DFT results

ωB97M-V//r2SCAN+rVV10 run on amorphous SiO2 surface with an OH density of 4.1 nm⁻², MoO2Cl2 adsorbed on a full inhibitor layer of octylphosphonic acid (bound by OctPO3H2 + OH* → PC8H18O3* + H2O; 4.1 per nm²), less one molecule per cell,, 1.45 nm² cell (remark: not checked against measurements; one patch of a glass that a learned potential made; the reference layer relaxed to a lower form; the slab has a lower form) finished: molecular adsorption energy (negative if bound) = -0.44 eV
optB88-vdW//r2SCAN+rVV10 run on bare TiN(100), MoO2Cl2 adsorbed on a full inhibitor layer of benzaldehyde (bound by benzaldehyde → benzaldehyde*; 2.2 per nm²), 1.78 nm² cell (remark: not checked against measurements; its electronic state is in doubt) finished: molecular adsorption energy (negative if bound) = -1.68 eV
rev-vdW-DF2//r2SCAN+rVV10 run on monoclinic HfO2(-111) chlorinated to 2.3 Cl/nm² at terminal sites and 6.9 Cl/nm² at bridging sites, methoxo(methyl)bis(methylcyclopentadienyl)hafnium adsorbed, 1.31 nm² cell (remark: not checked against measurements; includes the strain of a crowded layer) finished: molecular adsorption energy (negative if bound) = -0.67 eV
optB88-vdW//r2SCAN+rVV10 run on bare Ru(0001), tetrakis(dimethylamido)hafnium adsorbed on a full inhibitor layer of 1-octanethiol (bound by OctSH → C8H17S* + ½ H2; 5.7 per nm²), 1.57 nm² cell (remark: not checked against measurements) finished: molecular adsorption energy (negative if bound) = -0.70 eV
r2SCAN+rVV10 run on W (110), bare, (cyclopentadienyl)tris(dimethylamido)hafnium adsorbed on a full inhibitor layer of (dimethylamino)dimethyl(octyl)silane (bound by SiMe2(nOct)(NMe2) → SiC11H26N* + CH3*; 1.3 per nm²), less one molecule per cell,, 1.48 nm² cell (remark: not checked against measurements; the inhibitors move aside, over an unknown barrier) finished: molecular adsorption energy (negative if bound) = -2.13 eV